shorted capacitor of monoclinic (P21/c) HfO2 (001) between Ti-ended TiN(111) electrodes, 8 cation planes thick, clamped to the polar phase's lattice, twofold axis a along the polar phase's long axis, rock-salt TiN strained to fit the film, abrupt single-domain model
functional: r2SCAN+rVV10
remark: not checked against measurements
out-of-plane zero-field polarization of the structure at the film center, relative to cubic fluorite: 0.8 μC/cm2
dielectric displacement at the film centre: 0.8 μC/cm2
relative change in out-of-plane lattice spacing from bulk to film center at the same in-plane lattice: 0.7 %

a-InGaZnO (In:Ga:Zn = 5:1:3), O atom (bonded to 3 In and 1 Zn; 2.75 Å from the defect) at an O vacancy holding two H (charge 0; as two H on metals; the missing O was bonded to 3 In and 1 Zn; nearest metals In at 2.0 Å, In at 2.5 Å, Zn at 2.5 Å, In at 2.7 Å and In at 2.8 Å)
functional: r²SCAN
remark: such values missed their lab check; a learned potential made the glass; includes a lasting rearrangement of the glass
oxygen-17 quadrupolar coupling C_Q: 3.04 MHz
electric field gradient asymmetry parameter: 0.17

perovskite SrTiO3 with 4 Ca for Sr in 8 formula units, one quasi-random cell, (001) film at -1% biaxial strain, space group Pm
functional: DFT-LDA
remark: not checked against measurements; the perovskite cell's tilts and polarity may come from its cation order; for one orientation of the dopants
E(strained) − E(stress-free): 14.7 meV per formula unit

SiHMe3 adsorbed on bare Co(0001), 1.19 intact molecules per nm²
functional: r2SCAN+rVV10
remark: at best metastable, as a reacted form is lower in r2SCAN+rVV10
sum of the net atomic Bader charges over the adsorbate: -0.05 e
adsorbate-induced work function change: -0.21 eV
modulus of the adsorbate's Hirshfeld-projected spin magnetic moment: 0.03 μ_B

In-doped monoclinic ZrO₂ (P21/c) with In on 6.25% of cation sites and charge-compensating vacancies on 1.56% of O sites, on a (111) polar-phase template at +2% epitaxial strain, in its own energetically favored orientation, one Zr₃₀In₂O₆₃ quasirandom configuration
functional: r2SCAN+rVV10
remark: not checked against measurements
pseudocubic short-axis length: 4.985 angstrom
intermediate pseudocubic lattice parameter: 5.146 angstrom
longest pseudocubic lattice constant: 5.337 angstrom

monoclinic InGaZnO₄ (P2/m), fluorine interstitial (Fᵢ), Ga and Zn ordered in rows, charge +2, spin 3/2, about Cs symmetry, nucleus: In with 6 O at 2.14 to 2.25 Å, 6.61 Å from the atom with the most spin, mean of 2 alike
functional: r2SCAN on HSE06 geometries
remark: the isotropic part lacks core polarization
isotropic part of the ¹¹⁵In hyperfine interaction: -5.34 MHz
¹¹⁵In dipolar hyperfine coupling T (A∥ = A_iso + 2T): 0.08 MHz

bare W(110), inhibitor layer of methoxytrimethylsilane (bound by SiMe3(OMe) → SiC4H11O* + ½ H2), 1.48 nm² cell, 0.7 molecules per nm²
functional: r2SCAN+rVV10
work function φ: 3.91 eV

Ca5Pd6Ge6 (Im-3m), r2SCAN structure
functional: r2SCAN + Boltzmann transport with a constant mean free path
remark: this method missed its lab check; the mean Hall coefficient's sign depends on the scattering that is assumed
ordinary RH at 295 K (low-field limit, negative if electron-like): 3.77 ×10⁻¹⁰ m³/C

F at an interstitial site in amorphous In-Ga-Zn oxide (In:Ga:Zn = 2:2:1 at. ratio), fluoride site in the -1 state, F–cation distances 2.01 Å (Zn), 2.24 Å (In), 2.27 Å (In), EF at the CB edge, vs. ½F₂
functional: r²SCAN
remark: a learned potential made the glass; not checked against measurements; one site in one model
charged-state formation energy (q = -1): -3.75 eV

intermediate in the aqueous cleavage of the Si-O bond of Si(OSiH3)3-OH (a cluster model of SiO2) by HO2⁻ (keeping its O-O bond), 3 further explicit waters, etchant at 1 mol/L, associative path; at this point: adduct
functional: ωB97M-V/SMD//B3LYP-D4
Wiberg index of the scissile Si–O bond to the leaving group: 0.71
IAO partial charge of the central Si: 1.85 e
IAO charge on the leaving O: -0.91 e

clean RuAl(110), intact adsorbed SiI4, surface concentration Γ = 1.00 nm⁻²
functional: r2SCAN on r2SCAN+rVV10 geometries
remark: at best metastable, as a reacted form is lower
surface work function in the presence of the adsorbate: 5.12 eV

180° ferroelectric domain wall on (110) in tetragonal PbTiO₃, ε11 = ε22 = -2%, P ∥ x3
functional: r2SCAN+rVV10
remark: this method missed its lab check
wall thickness 2ξ for a tanh profile: 2.4 angstrom

Ir–Hg pair (neutral atoms, isolated), b = 0 trajectory on the lowest electronic state found, as a function of relative translational energy
functional: scalar-relativistic ωB97M-V
remark: not checked against measurements
distance of closest approach r0 at E = 300 eV: 1.033 angstrom
distance of closest approach r0 at E = 1000 eV: 0.788 angstrom
distance of closest approach r0 at E = 3000 eV: 0.594 angstrom

gas-phase ligand exchange Ir(acac)(CO)2 + Si2H6 → IrH(CO)2 + CH3C(O)CHC(CH3)OSiH2SiH3, acac: acetylacetonate
functional: ωB97M-V//ωB97X-D3(BJ)
remark: not checked against measurements
enthalpy change at 298 K from the separated reactants to the singlet activated complex of step 1 of 2: 63.8 kJ/mol

MgAl2O4 spinel (Fd-3m), Cr on Al's site
functional: r2SCAN with HSE06 band edges
remark: less sure for a partly filled d or f shell; the carriers may be the host's own; a charge may not be stable; the host's gap may be too narrow; this method missed its lab check
(+2/+1) level relative to the valence band maximum: 0.53 eV
(+2/+1) level's depth below the conduction band minimum: 6.65 eV

polar orthorhombic (Pca21) Hf0.25Zr0.75O2 with Ce on 3.12% of the cation sites, stress-free, one quasi-random Zr24Hf7CeO64 cell, uniform polarization reversal with oxygen crossing the cation planes, through Pbcm
functional: DFT-LDA
remark: the same calculation in r2SCAN+rVV10 missed its lab check; real films switch at far lower fields
forward-switching intrinsic Ec, from the steepest gradient of the energy–polarization path: 14.7 MV/cm
backward-switching intrinsic Ec, from the steepest gradient of the energy–polarization path: 14.7 MV/cm

clean silicon (001) surface with a 2×1 reconstruction, reaction SnH4(g) → SnH3* + H* (dissociative adsorption) at the two atoms of one dimer (bare Si and bare Si), 2.36 nm² supercell
functional: r2SCAN+rVV10
product-state bond length of the newly formed Sn–Si bond: 2.57 angstrom
product-state bond length of the newly formed H–Si bond: 1.49 angstrom

vacancy-compensated Cd-doped Pca2₁ ZrO₂, Cd on 6.25% of cation sites and vacancies on 3.12% of O sites, at zero stress, single quasirandom Zr₃₀Cd₂O₆₂ supercell without domain walls, tensor axes: 1 long axis, 3 along P (P = 0 in fluorite)
functional: r²SCAN
remark: not checked against measurements
elastic modulus C44: 75 GPa
elastic modulus C55: 70 GPa
elastic modulus C66: 100 GPa

wurtzite ZnO (P63mc), Ru on Zn's site, charge +1, spin 5/2, about C3v symmetry, nucleus: Zn with 4 O at 1.95 to 2.01 Å, 3.3 Å from the atom with the most spin, mean of 6 alike
functional: DD-PBE0 on HSE06 geometries
zinc-67 nuclear quadrupole coupling constant (NQCC): 10.5 MHz
spin-up minus spin-down electron count in the atom's Voronoi cell: 0.009 electrons

SiO2 on Si(110), Si atom (bonded to 4 Si at 2.35 to 2.42 Å; 1.3 Å from the defect's centre; 0.5 Å into the Si from the interface) at an O vacancy (charge 0; 0.6 Å into the amorphous SiO2 from the interface) in a stack
functional: HSE
remark: one small model of the interface
Si IAO charge (ground state): -0.17 e

diamond (C), substitutional mercury impurity (HgC), net spin moment: 2 μB for charge 0, 1 μB for charge -1
functional: HISS
remark: the spin is unsure; this method missed its lab check
(0/-1) level relative to the valence band maximum: 3.09 eV
(0/-1) level's depth below the conduction band minimum: 2.93 eV

a free-standing (112) film of 8 cation layers cut from tetragonal (P42/nmc) HfO2, indexed on a 3.6 × 3.6 × 5.2 Å cell, with 1 × (O added as a peroxide) on each face per 36 Å² cell
functional: HSE06 on r2SCAN+rVV10 geometries
remark: not checked against measurements
surface formation energy (mean of both faces, relative to the crystal and free O2 at 0 K): 1.45 J/m2
excess energy over the bulk monoclinic (P21/c) polymorph and free O₂ molecules at 0 K: 566.8 meV per cation
E_rel of the parent crystal (reference: bulk monoclinic P21/c): 154.7 meV per cation
adsorption energy per O atom as peroxide, relative to the bare film and O₂ (negative if favorable): -0.533 eV
magnitude of the vacuum potential step across the slab: 1.13 eV
ionization energy shift with respect to the bare film (referenced to the bulk band edge, average of both faces): 1.93 eV

unsupported 3-cation-layer (111) slab cleaved from ferroelectric o-Hf₀.₅Zr₀.₅O₂ (Pca21), polar axis c, Hf and Zr in alternate planes, in-plane lattice relaxed, with areas as cut, bare
functional: r2SCAN+rVV10
remark: not checked against measurements
layer-resolved ECoN, cation layer 1 from the positive (P+) polar surface: 5.7
layer-resolved ECoN, cation layer 2 from the positive (P+) polar surface: 6.7
layer-resolved ECoN, cation layer 3 from the positive (P+) polar surface: 5.7

beta-Si₃N₄ (P6₃/m), rhodium substituting for silicon (RhSi), net spin moment: 0 μB for charge +1, 1 μB for charge 0
functional: HISS
remark: such values missed their lab check
spectral width of the emission at T = 0 K (e⁻ capture, initial q = +1): 0.54 eV